DFT results

compound  space group  system  functional  remark  result
Bi1 Sb3 Te6  R3m  +2.4% axial strain along [1-100] at fixed cross-section  PET-MAD-S 1.6+D3(BJ) (machine-learned potential)  -  energy relative to the unstrained cell 3.368 meV/atom; uniaxial stress, positive in tension 1.323 GPa
h-BN  P6<sub>3</sub>/mmc  +3% axial strain along [11-20] at fixed cross-section  rev-vdW-DF2  -  energy relative to the unstrained cell 20.75 meV/atom; uniaxial stress, positive in tension 24.43 GPa
Ge1 Sb1 Sc1 Te4  R3m  +1.6% biaxial strain parallel to (0001)  rev-vdW-DF2  -  energy relative to the unstrained cell 3.201 meV/atom; mean in-plane stress, positive in tension 1.074 GPa
Al8 Co3 Ir5  Amm2  +2% equibiaxial strain in (100), other strain components zero  SevenNet-0 (machine-learned potential)  -  energy relative to the unstrained cell 12.13 meV/atom; mean in-plane stress, positive in tension 7.120 GPa
Ge2 Sb1 Te5 Y1  P3m1  ε_[0001] = +2.4%, uniaxial  LDA  -  energy relative to the unstrained cell 2.893 meV/atom; uniaxial stress, positive in tension 1.413 GPa
Bi3 Sb1 Te6  Pm  +1.5% biaxial strain parallel to (001)  GFN1-xTB (tight binding)  -  energy relative to the unstrained cell 2.498 meV/atom; mean in-plane stress, positive in tension 0.874 GPa
ordered Ta<sub>0.5</sub>Nb<sub>0.5</sub>Co<sub>2</sub>  P-6m2  +0.8% biaxial strain parallel to (0001)  PET-OMat-S (machine-learned potential)  -  energy relative to the unstrained cell 2.063 meV/atom; mean in-plane stress, positive in tension 3.197 GPa
ordered ZnS<sub>0.5</sub>Se<sub>0.5</sub>  P3m1  -4.5% biaxial strain parallel to (0001)  Stillinger-Weber (force field)  -  energy relative to the unstrained cell 47.72 meV/atom; mean in-plane stress, positive in tension -9.690 GPa
ordered Ge<sub>0.875</sub>Si<sub>0.125</sub>  P3m1  +2% biaxial strain parallel to (0001)  PET-MAD-S 1.6 (machine-learned potential)  -  energy relative to the unstrained cell 8.012 meV/atom; mean in-plane stress, positive in tension 2.746 GPa
ordered Ga<sub>0.5</sub>Al<sub>0.5</sub>Sb  Pmc2<sub>1</sub>  +1.8% shear deformation between [100] and [010]  PBE  -  energy relative to the unstrained cell 0.906 meV/atom; shear stress 0.532 GPa
Al2 In4 P3 Sb3  Cm  +3.6% axial strain along [100] at fixed cross-section  r²SCAN  -  energy relative to the unstrained cell 10.96 meV/atom; uniaxial stress, positive in tension 3.397 GPa
Hg1 Te1  F-43m  +1.5% shear deformation between [110] and [001]  Stillinger-Weber (force field)  -  energy relative to the unstrained cell 0.415 meV/atom; shear stress 0.262 GPa
As2 Ga1 In2 P1  Cm  +1% biaxial strain parallel to (001)  SevenNet-l3i5 (machine-learned potential)  -  energy relative to the unstrained cell 1.617 meV/atom; mean in-plane stress, positive in tension 0.972 GPa
Co5 Fe7 Ni2  P2/m  +2% biaxial strain parallel to (001)  EAM (force field)  -  energy relative to the unstrained cell 4.868 meV/atom; mean in-plane stress, positive in tension 3.462 GPa
ScAlO3  R3c  +1.6% biaxial strain in the (0001) plane, other dimensions held  LDA  -  energy relative to the unstrained cell 8.417 meV/atom; mean in-plane stress, positive in tension 8.888 GPa
Ba1 Cl1 P1  Cc  -3% equibiaxial strain in (001), other strain components zero  r²SCAN  -  energy relative to the unstrained cell 14.45 meV/atom; mean in-plane stress, positive in tension -2.465 GPa
vacancy-ordered double perovskite Rb2SnCl6  Fm-3m  -1.5% uniaxial strain along [110]  AM05  -  energy relative to the unstrained cell 0.372 meV/atom; uniaxial stress, positive in tension -0.260 GPa
ordered Sr<sub>0.5</sub>Ca<sub>0.5</sub>TiO<sub>3</sub>  Cmcm  +1% biaxial strain parallel to (001)  PBEsol  -  energy relative to the unstrained cell 2.382 meV/atom; mean in-plane stress, positive in tension 3.342 GPa
ordered Hf<sub>0.5</sub>Zr<sub>0.5</sub>O<sub>2</sub>  I-4m2  +4.5% shear deformation between [110] and [001]  r²SCAN  -  energy relative to the unstrained cell 2.157 meV/atom; shear stress 1.105 GPa
Fe3CoPdNi  Amm2  +1.5% uniaxial strain along [001], other dimensions held  MACE-MPA-0 (machine-learned potential)  -  energy relative to the unstrained cell 1.494 meV/atom; uniaxial stress, positive in tension 2.558 GPa
ordered GaTe<sub>0.25</sub>Se<sub>0.5</sub>S<sub>0.25</sub>  P3m1  -1.2% biaxial strain parallel to (0001)  RPBE+D3  -  energy relative to the unstrained cell 2.533 meV/atom; mean in-plane stress, positive in tension -1.269 GPa
double perovskite Ba<sub>2</sub>YNbO<sub>6</sub>  -  +1.5% equibiaxial strain in (110), other strain components zero  SevenNet-0 (machine-learned potential)  -  energy relative to the unstrained cell 6.522 meV/atom; mean in-plane stress, positive in tension 4.271 GPa
ordered Hf<sub>0.75</sub>Zr<sub>0.25</sub>O<sub>2</sub>  P-4m2  -1% biaxial strain parallel to (100)  PBE  -  energy relative to the unstrained cell 2.122 meV/atom; mean in-plane stress, positive in tension -2.807 GPa
ordered Ta<sub>0.5</sub>Nb<sub>0.5</sub>O<sub>2</sub>  P2<sub>1</sub>/c  +3.6% equibiaxial strain in (100), other strain components zero  r²SCAN  doubtful  energy relative to the unstrained cell 53.37 meV/atom